When a (010)-oriented surface of ordered InP0.2As0.8 (Imm2) (10.7 Å film) is calculated with hybrid DFT (HSE06), the CBM depth below vacuum is 3.89 eV.

When RbSbTe2 (R3m) is calculated with DFT (PBEsol), the lowest Γ-point phonon frequency excluding acoustic modes (imaginary reported as negative) is 56.51 cm-1.

We ran vdW-DF-cx on a chlorine-for-oxygen substitution (ClO) (next to 1 Co, 1 Cu and 2 Ni) in NiCoCuO4 (Imma) (1 in 16) (remark: doubtful: it includes the strain energy of another functional's geometry) and found that its energy of substitution is 2.11 eV.

We ran hybrid DFT (HSE06) on Al4Cu2Ir (Cmmm) and found that its ΔHf is -0.55 eV/atom.

When a (001)-oriented surface of lead polonide (Fm-3m) (16.4 Å film) is calculated with DFT (PBEsol), the CBM depth below vacuum is 4.13 eV.

When SnGeSi7C3 (Cm) is calculated with hybrid DFT (HSE06), the calculated energy gap is 0.00 eV.

When a platinum-for-iridium substitution (PtIr) in IrRhB2O6 (R-3) (1 in 4) is calculated with TPSSh, the calculated widest band gap in the vicinity of the Fermi level is 1.036 eV, the calculated energy separation between the highest filled and lowest empty states is 0.000 eV, the total spin moment per cell is 1 μB and the maximum spin magnetic moment on a single atom is 0.546 μB.

When V3PtS7Te (R3m) is calculated with hybrid DFT (HSE06), the maximum spin magnetic moment on a single atom is 1.342 μB.

When a scandium-for-hafnium substitution (ScHf) in AlNi2Hf2Sb (Fdd2) (1 in 8) is calculated with vdW-DF3-opt2, the energy of substitution is 0.14 eV.

When the neutral antimony vacancy (VSb) (site 3 of 4) in a sheet of ordered Sb2S0.5Te2.5 (20-atom cell, from the pure elements) is calculated with hybrid DFT (HSE06) (remark: doubtful: it includes the strain energy of another functional's geometry), the defect formation enthalpy ΔHf is 1.97 eV.

When the neutral oxygen vacancy (VO) (site 1 of 2) in Zr8C4O3 (C2/m) (30-atom cell, from the pure elements) is calculated with SevenNet-0 (machine-learned potential), the defect formation enthalpy ΔHf is 4.97 eV.

When a (010)-oriented surface of Bi3AsS3 (P2_1/m) (6.2 Å film) is calculated with HISS, the calculated energy gap is 0.41 eV.

When Pd2W (Immm) is calculated with EAM (force field), the lowest Γ-point phonon frequency excluding acoustic modes (imaginary reported as negative) is 82.97 cm-1.

We ran DFT (r2SCAN) on a (100)-oriented surface of CuNiLaSi2 (P4/nmm) (8.2 Å film) and found that its average nearest-neighbour interatomic distance is 2.492 Å, its z_max − z_min of the slab's atomic positions is 6.209 Å and its minimum nearest-neighbour distance is 2.292 Å.

When a (11-20)-oriented surface of CrAuTe2 (R-3m) (5.9 Å film) is calculated with DFT (r2SCAN), the surface energy is 0.49 J/m^2.

We ran TASK on a nanosheet of Ga4In2Te3S3 and found that its calculated widest band gap in the vicinity of the Fermi level is 2.310 eV and its calculated energy separation between the highest filled and lowest empty states is 2.310 eV.